According to r2SCAN+rVV10, amorphous Si21Se21S58 (remark: a learned potential made the glass; this method failed its lab check; its conductivities tend to be low) has a κ_AF at 300 K of 0.164 W/(m·K) and a thermal diffusivity α at 300 K of 0.133 mm²/s.
At the r2SCAN+rVV10 level, amorphous (SiO2)0.667(B2O3)0.3(Al2O3)0.033 (remark: a learned potential made the glass; the cells have voids; this method failed its lab check; its conductivities tend to be low) shows a κ_AF at 300 K of 0.766 W/(m·K) and a thermal diffusivity α at 300 K of 0.459 mm²/s.
At the r2SCAN+rVV10 level, amorphous (Nb2O5)0.109(TiO2)0.137(Ta2O5)0.034(TeO2)0.72 (remark: a learned potential made the glass; this method failed its lab check; its conductivities tend to be low) shows a κ_AF at 300 K of 0.625 W/(m·K) and a thermal diffusivity α at 300 K of 0.293 mm²/s.
At the r2SCAN+rVV10 level, amorphous Ge6Sb6Te88 (remark: a learned potential made the glass; this method failed its lab check; its conductivities tend to be low) shows a κ_AF at 300 K of 0.141 W/(m·K) and a thermal diffusivity α at 300 K of 0.125 mm²/s.
According to r2SCAN+rVV10, amorphous P15Ge5Te47S33 (remark: a learned potential made the glass; the alloy has partly unmixed; this method failed its lab check; its conductivities tend to be low) has a κ_AF at 300 K of 0.135 W/(m·K) and a thermal diffusivity α at 300 K of 0.110 mm²/s.
At the r2SCAN+rVV10 level, amorphous Si0.65La0.35O0.644N0.787 (remark: a learned potential made the glass; this method failed its lab check; its conductivities tend to be low) shows a κ_AF at 300 K of 0.715 W/(m·K) and a thermal diffusivity α at 300 K of 0.363 mm²/s.
According to r2SCAN+rVV10, amorphous Zn57Al18Si18Sn7 oxide (remark: a learned potential made the glass; this method failed its lab check; its conductivities tend to be low) has a κ_AF at 300 K of 0.754 W/(m·K) and a thermal diffusivity α at 300 K of 0.299 mm²/s.
At the r2SCAN+rVV10 level, amorphous As5Se10S85 (remark: a learned potential made the glass; this method failed its lab check; its conductivities tend to be low) shows a κ_AF at 300 K of 0.142 W/(m·K) and a thermal diffusivity α at 300 K of 0.108 mm²/s.
At the r2SCAN+rVV10 level, amorphous (SiO2)0.88(ZrO2)0.12 (remark: a learned potential made the glass; this method failed its lab check; its conductivities tend to be low) shows a κ_AF at 300 K of 0.818 W/(m·K) and a thermal diffusivity α at 300 K of 0.498 mm²/s.
According to r2SCAN+rVV10, amorphous Hf85Zr9Sc6 oxynitride with 50% N (remark: a learned potential made the glass; this method failed its lab check; its conductivities tend to be low) has a κ_AF at 300 K of 0.822 W/(m·K) and a thermal diffusivity α at 300 K of 0.334 mm²/s.
According to r2SCAN+rVV10, amorphous Sn5Ge36Te59 (remark: a learned potential made the glass; this method failed its lab check; its conductivities tend to be low) has a κ_AF at 300 K of 0.158 W/(m·K) and a thermal diffusivity α at 300 K of 0.127 mm²/s.
According to r2SCAN+rVV10, amorphous (HfO2)0.78(Lu2O3)0.22 (remark: a learned potential made the glass; this method failed its lab check; its conductivities tend to be low) has a κ_AF at 300 K of 0.801 W/(m·K) and a thermal diffusivity α at 300 K of 0.320 mm²/s.
According to r2SCAN+rVV10, amorphous (Al2O3)0.316(GeO2)0.526(ZrO2)0.158 (remark: a learned potential made the glass; this method failed its lab check; its conductivities tend to be low) has a κ_AF at 300 K of 0.968 W/(m·K) and a thermal diffusivity α at 300 K of 0.406 mm²/s.
At the r2SCAN+rVV10 level, amorphous (HfO2)0.603(TiO2)0.254(Al2O3)0.058(SiO2)0.085 (remark: a learned potential made the glass; this method failed its lab check; its conductivities tend to be low) shows a κ_AF at 300 K of 0.828 W/(m·K) and a thermal diffusivity α at 300 K of 0.331 mm²/s.
According to r2SCAN+rVV10, amorphous (SnO2)0.52(ZnO)0.28(GeO2)0.2 (remark: a learned potential made the glass; this method failed its lab check; its conductivities tend to be low) has a κ_AF at 300 K of 0.758 W/(m·K) and a thermal diffusivity α at 300 K of 0.305 mm²/s.
According to r2SCAN+rVV10, amorphous (Al2O3)0.29(La2O3)0.237(HfO2)0.366(ZrO2)0.107 (remark: a learned potential made the glass; this method failed its lab check; its conductivities tend to be low) has a κ_AF at 300 K of 0.802 W/(m·K) and a thermal diffusivity α at 300 K of 0.342 mm²/s.
At the r2SCAN+rVV10 level, amorphous (Al2O3)0.5(Y2O3)0.5 (remark: a learned potential made the glass; this method failed its lab check; its conductivities tend to be low) shows a κ_AF at 300 K of 0.942 W/(m·K) and a thermal diffusivity α at 300 K of 0.402 mm²/s.
According to r2SCAN+rVV10, amorphous Y18.18Si18.18O63.64 (at.%) (remark: a learned potential made the glass; this method failed its lab check; its conductivities tend to be low) has a κ_AF at 300 K of 0.749 W/(m·K) and a thermal diffusivity α at 300 K of 0.348 mm²/s.
At the r2SCAN+rVV10 level, amorphous Al82Sr13Zr5 oxide (remark: a learned potential made the glass; this method failed its lab check; its conductivities tend to be low) shows a κ_AF at 300 K of 1.18 W/(m·K) and a thermal diffusivity α at 300 K of 0.504 mm²/s.
At the r2SCAN+rVV10 level, amorphous Hf0.41Al0.39Si0.2O0.81N0.663 (remark: a learned potential made the glass; this method failed its lab check; its conductivities tend to be low) shows a κ_AF at 300 K of 0.821 W/(m·K) and a thermal diffusivity α at 300 K of 0.345 mm²/s.
At the r2SCAN+rVV10 level, amorphous Si60La26Al14 oxide (remark: a learned potential made the glass; this method failed its lab check; its conductivities tend to be low) shows a κ_AF at 300 K of 0.714 W/(m·K) and a thermal diffusivity α at 300 K of 0.369 mm²/s.
According to r2SCAN+rVV10, amorphous Si47N43O10 (2.877 g/cm3) (remark: a learned potential made the glass; this method failed its lab check; its conductivities tend to be low) has a κ_AF at 300 K of 1.20 W/(m·K) and a thermal diffusivity α at 300 K of 0.592 mm²/s.
According to r2SCAN+rVV10, amorphous C70Si19H11 (2.460 g/cm3) (remark: a learned potential made the glass; this method failed its lab check; its conductivities tend to be low) has a κ_AF at 300 K of 1.17 W/(m·K) and a thermal diffusivity α at 300 K of 0.610 mm²/s.
According to r2SCAN+rVV10, amorphous Si0.42Al0.23Ba0.23Sr0.12O0.705N0.554 (remark: a learned potential made the glass; this method failed its lab check; its conductivities tend to be low) has a κ_AF at 300 K of 0.639 W/(m·K) and a thermal diffusivity α at 300 K of 0.339 mm²/s.